When the first transition state in the aqueous cleavage of the Si-N bond of Si(NH2)F2-NH2 (a cluster model of silicon nitride) by F⁻ (3 further explicit waters, etchant at 1 mol/L, associative path; at this point: Si-O forms) is calculated with ωB97M-V/SMD//B3LYP-D4, the Wiberg bond order (WBO) of the silicon–nitrogen bond to the leaving group is 0.87, the q_IAO(central Si) is 1.95 e, the IAO charge on the leaving N is -1.08 e and the Wiberg bond index of the forming Si–O bond is 0.06.
When the first transition state (TS1) for breaking the Si-N bond of the Si3N4 model cluster Si(OH)3-NH2 with OH⁻(aq) (4 further explicit waters, etchant at 1 mol/L, associative path; at this point: Si-O forms and H transfer) is calculated with ωB97M-V/SMD//B3LYP-D4, the Wiberg bond order (WBO) of the silicon–nitrogen bond to the leaving group is 0.75, the q_IAO(central Si) is 1.86 e, the IAO charge on the leaving N is -1.03 e and the Wiberg bond index of the forming Si–O bond is 0.18.
When the first transition state in the aqueous cleavage of the Si-N bond of SiF-NH at a corner of the cage Si4(NH)6, whose other corners bear H (a cluster model of silicon nitride) by OH⁻ (3 further explicit waters, etchant at 1 mol/L, associative path; at this point: Si-O forms) is calculated with ωB97M-V/SMD//B3LYP-D4, the Wiberg bond order (WBO) of the silicon–nitrogen bond to the leaving group is 0.72, the q_IAO(central Si) is 1.79 e, the IAO charge on the leaving N is -1.17 e and the Wiberg bond index of the forming Si–O bond is 0.17.
When the fourth transition state in the aqueous cleavage of the Si-N bond of Si(NH2)2F-N(SiH3)2 (a cluster model of silicon nitride) by water (3 further explicit waters, in pure water, associative path; at this point: Si-O forms and H transfer) is calculated with ωB97M-V/SMD//B3LYP-D4, the Wiberg bond order (WBO) of the silicon–nitrogen bond to the leaving group is 0.69, the q_IAO(central Si) is 1.83 e, the IAO charge on the leaving N is -1.34 e and the Wiberg bond index of the forming Si–O bond is 0.08.
We ran ωB97M-V/SMD//B3LYP-D4 on the fourth transition state in the aqueous cleavage of the Si-N bond of SiF3-N(SiH3)2 (a cluster model of silicon nitride) by water (helped by H3PO4) (3 further explicit waters, etchant at 1 mol/L, associative path; at this point: Si-N breaks) and found that its Wiberg bond order (WBO) of the silicon–nitrogen bond to the leaving group is 0.25, its q_IAO(central Si) is 2.03 e and its IAO charge on the leaving N is -1.12 e.
We ran ωB97M-V/SMD//B3LYP-D4 on the second intermediate in the aqueous cleavage of the Si-N bond of SiF2-NH in the ring SiF2NH(SiH2NH)2 (a cluster model of silicon nitride) by HF2⁻ (3 further explicit waters, etchant at 1 mol/L, associative path; at this point: adduct) and found that its Wiberg bond order (WBO) of the silicon–nitrogen bond to the leaving group is 0.42, its q_IAO(central Si) is 1.89 e, its IAO charge on the leaving N is -0.94 e and its Wiberg bond order of the new Si–O bond is 0.48.
We ran ωB97M-V/SMD//B3LYP-D4 on the third transition state in the aqueous cleavage of the Si-N bond of Si(CH3)(NH2)2-NHSiH3 (a cluster model of SiCN) by F⁻ (3 further explicit waters, etchant at 1 mol/L, associative path; at this point: Si-N breaks) and found that its Wiberg bond order (WBO) of the silicon–nitrogen bond to the leaving group is 0.18, its q_IAO(central Si) is 1.75 e and its IAO charge on the leaving N is -1.00 e.
We ran ωB97M-V/SMD//B3LYP-D4 on intermediate 1 for Si-N scission in Si(NH2)2(OH)-N(SiH3)2 (Si3N4 cluster model) by aqueous HF2⁻ (3 further explicit waters, etchant at 1 mol/L, associative path; at this point: adduct) and found that its Wiberg bond order (WBO) of the silicon–nitrogen bond to the leaving group is 0.65, its q_IAO(central Si) is 1.79 e, its IAO charge on the leaving N is -1.34 e and its Wiberg bond order of the new Si–F bond is 0.48.